Computed values

Calculations on δ-hafnium nitride with DFT (PBE) (remark: without LO-TO splitting) yield a highest phonon wavenumber at q = 0 (without LO–TO splitting) of 486 cm^-1. With GW (G0W0@PBE), we obtain for In2AlP2Sb (I-4m2) a calculated E_g of 0.77 eV. With DFT (PBE), we obtain for Ti3GeO8 (Cm) an atomic volume of 11.9 Å³/atom. Calculations on a sheet of Al2SeS (+3% biaxial strain in its plane) with PET-OMat-S (machine-learned potential) (remark: without LO-TO splitting) yield a highest phonon wavenumber at q = 0 (without LO–TO splitting) of 440 cm^-1. With DFT (PBEsol), we obtain for intermetallic Ru7Co (Amm2) (-1% [001] uniaxial strain) an atomic volume of 12.9 Å³/atom. Calculations on a 2D sheet of TaMoSeTe3 with MS2 yield a D(E) averaged from about 0.2 eV below to about 0.2 eV above E_F of 0.696 states/eV per atom. With vdW-DF, we obtain for PbMgSeTe (R3m) (remark: doubtful) an electron effective mass m* of 0.24 m₀. With DFT (PBE), we obtain for Ba2TiSnO6 (barium titanium tin oxide) (P4/mmm) ([001] axis strained by +2.4%, remaining dimensions unchanged) (remark: doubtful) a hole effective mass (harmonic mean over directions) of 1.363 m₀.